First-principles data

TASK on r²SCAN+rVV10 geometries gives a shorted capacitor of wurtzite Al0.67Sc0.33N (0001) between Pt(111) electrodes (8 cation planes thick, ordered alloy with zigzag chains of the rarer cation, fcc Pt strained to fit the film, abrupt single-domain model, with W in place of the metal of the electrode's first plane at its top interface, polarized toward the top interface) (remark: the same calculation in HSE06 missed its lab check; an electrode reconstructed) a φ$_{Bn}$ at the interface where P points from the electrode into the film of 2.30 eV, an n-type Schottky barrier with polarisation pointing towards the interface of 1.93 eV, a φ$_{Bp}$ at the interface where P points from the electrode into the film of 1.59 eV and a Φ$_p$ (P pointing toward the interface) of 1.96 eV.
r²SCAN+rVV10 gives the W/o-Hf$_{0.5}$Zr$_{0.5}$O$_2$/W stack in short circuit ((001)-oriented Pca2_1 film, (110)-oriented metal) (8 cation planes thick, ordered alloy, bcc W strained to fit the film, single domain, polarization counted from cubic fluorite, with Ga in place of all the outermost cations and 1/2 O removed for each outermost cation at its top interface, polarized toward the top interface) (remark: the same calculation in HSE06 missed its lab check; an interface reacted) a φ$_{Bn}$ at the interface where P points from the electrode into the film of 1.55 eV, an n-type Schottky barrier with polarisation pointing towards the interface of 1.87 eV, a φ$_{Bp}$ at the interface where P points from the electrode into the film of 3.05 eV and a Φ$_p$ (P pointing toward the interface) of 2.73 eV.
spin-polarized r²SCAN+rVV10 on geometries relaxed without spin predicts that a shorted FeCAP made of (001)-oriented Pca21 Hf$_{0.5}$Zr$_{0.5}$O$_2$ and (111)-oriented, titanium-terminated TiN electrodes (ordered-alloy film of 8 cation layers, rocksalt TiN strained to the film lattice, monodomain with sharp interfaces, P relative to cubic fluorite, 1/2 F added per outermost cation at the top interface, P directed away from the top electrode) (remark: the same calculation in HSE06 missed its lab check) has a φ$_{Bn}$ at the interface where P points from the electrode into the film of 0.66 eV and an n-type Schottky barrier with polarisation pointing towards the interface of 0.38 eV.
PBEsol with a finer k-mesh on r²SCAN+rVV10 geometries predicts that the Ru/o-HfO$_2$/Ru stack in short circuit ((111)-oriented Pca2_1 film, (0001)-oriented metal) (6 cation planes thick, hcp Ru strained to fit the film, abrupt single-domain model, polarization counted from cubic fluorite, with 1/2 F added for each outermost cation at its top interface, polarized away from the top interface) (remark: the same calculation in HSE06 missed its lab check) has a φ$_{Bn}$ at the interface where P points from the electrode into the film of 2.27 eV, an n-type Schottky barrier with polarisation pointing towards the interface of 2.05 eV, a φ$_{Bp}$ at the interface where P points from the electrode into the film of 2.08 eV and a Φ$_p$ (P pointing toward the interface) of 2.31 eV.
LDA on r²SCAN+rVV10 geometries predicts that the Mo/o-Hf$_{0.5}$Zr$_{0.5}$O$_2$/Mo stack in short circuit ((001)-oriented Pca2_1 film, (110)-oriented metal) (thickness 8 cation planes, ordered alloy, bcc Mo electrodes strained onto the film, abrupt single-domain, P with respect to cubic fluorite, top interface with its first electrode layer replaced by Ti, P directed away from the top) (remark: the same calculation in HSE06 missed its lab check) has a φ$_{Bn}$ at the interface where P points from the electrode into the film of 0.85 eV, an n-type Schottky barrier with polarisation pointing towards the interface of 1.34 eV, a φ$_{Bp}$ at the interface where P points from the electrode into the film of 3.15 eV and a Φ$_p$ (P pointing toward the interface) of 2.65 eV.
HSE06 band edges on the r²SCAN+rVV10 line-up gives the Mo/o-ZrO$_2$/Mo stack in short circuit ((001)-oriented Pca2_1 film, (110)-oriented metal) (8 cation planes thick, bcc Mo strained to fit the film, abrupt single-domain model, polarization counted from cubic fluorite, with 1 O removed for each outermost cation at its top interface, polarized away from the top interface) (remark: this method missed its lab check) a φ$_{Bn}$ at the interface where P points from the electrode into the film of 1.61 eV, an n-type Schottky barrier with polarisation pointing towards the interface of 1.81 eV, a φ$_{Bp}$ at the interface where P points from the electrode into the film of 3.94 eV and a Φ$_p$ (P pointing toward the interface) of 3.74 eV.
PBEsol with a finer k-mesh on r²SCAN+rVV10 geometries predicts that a tetragonal P4mm KNbO$_3$(001) slab between two Rh-terminated RhAl(001) contacts held at the same potential (N = 16 cation planes, terminations NbO$_2$ (bottom) and KO (top), RhAl electrodes, CsCl structure, in-plane lattice set by the film, sharp interfaces, single domain, P toward the top interface) (remark: the same calculation in HSE06 missed its lab check; the electrode is strained by up to 5.6%; sensitive to the k-mesh; carriers spilled into the film in r2SCAN+rVV10, so barriers and fields reflect a pinned band edge, not the interface) has a φ$_{Bn}$ at the interface where P points from the electrode into the film of -0.06 eV, an n-type Schottky barrier with polarisation pointing towards the interface of -0.10 eV, a φ$_{Bp}$ at the interface where P points from the electrode into the film of 1.61 eV and a Φ$_p$ (P pointing toward the interface) of 1.65 eV.
RPBE on r²SCAN+rVV10 geometries predicts that a shorted capacitor with a tetragonal PbTiO$_3$ (001) ferroelectric layer (P4mm) on SrRuO$_3$(001) with SrO termination and under Ir(001) (N = 17 cation planes, TiO$_2$ termination, cubic-perovskite SrRuO$_3$ and fcc Ir strained into registry with the film, abrupt monodomain model, P down obtained spontaneously from P up) (remark: the same calculation in HSE06 missed its lab check; carriers spilled into the film in r2SCAN+rVV10, so barriers and fields reflect a pinned band edge, not the interface) has a φ$_{Bn}$ at the interface where P points from the electrode into the film of 0.40 eV, an n-type Schottky barrier with polarisation pointing towards the interface of -0.27 eV, a φ$_{Bp}$ at the interface where P points from the electrode into the film of 1.33 eV and a Φ$_p$ (P pointing toward the interface) of 2.00 eV.
r²SCAN+rVV10 gives a wurtzite-phase ZnO(0001) layer between two nickel (111) contacts held at the same potential (8 cation layers thick, fcc Ni strained to match the film, abrupt interfaces, single domain) (remark: the same calculation in HSE06 missed its lab check; a band edge is near the Fermi level in r2SCAN+rVV10, so carriers may spill into the film) a φ$_{Bn}$ at the interface where P points from the electrode into the film of -0.52 eV, an n-type Schottky barrier with polarisation pointing towards the interface of 0.33 eV, a φ$_{Bp}$ at the interface where P points from the electrode into the film of 1.71 eV and a Φ$_p$ (P pointing toward the interface) of 0.86 eV.
RPBE on r²SCAN+rVV10 geometries gives a wurtzite-phase AlN(0001) layer between two aluminum (111) contacts held at the same potential (12 cation layers thick, fcc Al strained to match the film, abrupt interfaces, single domain) (remark: the same calculation in HSE06 missed its lab check; an electrode reconstructed) a φ$_{Bn}$ at the interface where P points from the electrode into the film of 1.90 eV, an n-type Schottky barrier with polarisation pointing towards the interface of 2.00 eV, a φ$_{Bp}$ at the interface where P points from the electrode into the film of 2.45 eV and a Φ$_p$ (P pointing toward the interface) of 2.35 eV.
LDA on r²SCAN+rVV10 geometries predicts that a short-circuited capacitor of monoclinic P21/c HfO$_2$ (001) between O-terminated RuO$_2$(100) electrodes (8 cation planes thick, clamped to the polar phase's lattice, twofold axis a along the polar phase's long axis, rutile RuO2 strained to fit the film, single domain) (remark: the same calculation in HSE06 missed its lab check; an electrode reconstructed; an interface reacted) has an average electron Schottky barrier of the top and bottom interfaces of 2.52 eV and a valence band offset to the electrode Fermi level, averaged over both interfaces of 1.45 eV.
RPBE on r²SCAN+rVV10 geometries gives a shorted FeCAP made of (001)-oriented Pca21 ZrO$_2$ and (111)-oriented, hafnium-terminated HfN electrodes (d = 8 cation planes, B1-phase HfN strained to be commensurate with the film, one domain, abrupt junctions, P referred to the cubic fluorite parent phase) (remark: the same calculation in HSE06 missed its lab check; a band edge is near the Fermi level in r2SCAN+rVV10, so carriers may spill into the film; electrons in the film probably pin an interface's barrier) an n-type Schottky barrier with polarisation pointing towards the interface of 0.13 eV.